Calculated properties

## aluminium monotelluride (space group C2/m)
HSE results
density of states within about 0.4 eV of the Fermi level: 0.377 states/eV per atom

## Zr₈Pt₂AgAu (space group I4/mmm), biaxial ε_∥ = -1.6%, (100) plane
EAM (force field) results
remark: without LO-TO splitting
top optical phonon: 194 cm⁻¹

## Rh₂NiAl₃ (space group P4/mmm)
r²SCAN results
lattice constant a: 2.961 Å
lattice constant c: 8.728 Å
density: 7.499 g/cm³
mean distance to the nearest neighbour: 2.537 Å
mean distance from Ni to its 8 nearest neighbours: 2.500 Å

## YTiPt₄Al₂ (space group P6̄m2)
v2-sregTM results
calculated band gap: 0.00 eV